DFT results

At the HSE06 level, silicon ditelluride (SiTe₂) in Ibam shows an electronic permittivity of 7.09, a refractive index of 2.66, a birefringence of 0.636, a reflectance below the gap of 0.206 and an electronic polarisability of 16.6 Å³ per formula unit.

At the HSE06 level, MnRb₂Te₂ in Ibam shows an electronic permittivity of 4.14, a refractive index of 2.03, a birefringence of 0.178, a reflectance below the gap of 0.116 and an electronic polarisability of 23.6 Å³ per formula unit.

According to r2SCAN and r2SCAN+rVV10, Bi₄SeS₅ in C2/m has an electronic permittivity of 15.3, a refractive index of 3.91, a birefringence of 0.799, a reflectance below the gap of 0.351, an electronic polarisability of 55.4 Å³ per formula unit and a highest polar longitudinal frequency of 287 cm-1.

At the HSE06 level, Al₃CuSe₅ in P1 shows an electronic permittivity of 5.83, a refractive index of 2.41, a birefringence of 0.018, a reflectance below the gap of 0.172 and an electronic polarisability of 31.1 Å³ per formula unit.

At the HSE06 level, FeTi2O5 in Cmcm shows an electronic permittivity of 5.06, a refractive index of 2.25, a birefringence of 0.100, a reflectance below the gap of 0.148 and an electronic polarisability of 12.8 Å³ per formula unit.

According to r2SCAN and HSE06, Mn₂Pr₂O₃Se₂ in I4/mmm has an electronic permittivity of 5.95, an ionic permittivity of 18.6, a refractive index of 2.44, a birefringence of 0.113, a reflectance below the gap of 0.175 and an electronic polarisability of 23.7 Å³ per formula unit.

At the HSE06 level, NaY(BH4)4 in Cmcm shows an electronic permittivity of 2.35, a refractive index of 1.53, a birefringence of 0.009, a reflectance below the gap of 0.044 and an electronic polarisability of 17.1 Å³ per formula unit.

According to HSE06, LaNiB3O7 in Cmme has an electronic permittivity of 3.53, a refractive index of 1.88, a birefringence of 0.021, a reflectance below the gap of 0.093 and an electronic polarisability of 12.0 Å³ per formula unit.

At the r2SCAN and r2SCAN+rVV10 level, CH₃Cl₃Te in P2₁/c shows an electronic permittivity of 3.51, an ionic permittivity of 3.89, a refractive index of 1.87, a birefringence of 0.225, a reflectance below the gap of 0.092 and an electronic polarisability of 16.0 Å³ per formula unit.

According to r2SCAN, magnesium germanium phosphide (MgGeP₂) in I4̄2d has an electronic permittivity of 8.38, an ionic permittivity of 2.25, a refractive index of 2.90, a birefringence of 0.102, a reflectance below the gap of 0.237 and an electronic polarisability of 15.0 Å³ per formula unit.

At the HSE06 level, CaMn2F6 in P42/mnm shows an electronic permittivity of 2.16, a refractive index of 1.47, a birefringence of 0.030, a reflectance below the gap of 0.036 and an electronic polarisability of 8.39 Å³ per formula unit.

At the r2SCAN+U and HSE06 level, NH₄NaMnP₂O₇·3H₂O in Cc shows an electronic permittivity of 2.42, an ionic permittivity of 4.21, a refractive index of 1.56, a birefringence of 0.004, a reflectance below the gap of 0.047 and an electronic polarisability of 17.0 Å³ per formula unit.